First-principles data

Within VASP (PBEsol with hybrid band edges), 4H-SiC, doped with 10^20.4 cm⁻³ Al and 10^20.5 cm⁻³ Ge, grown at 1750 °C with anion share 0.8 (remark: in holes, at the solubility limit) is found to have a common logarithm of the doping limit per cubic centimetre of 17.64.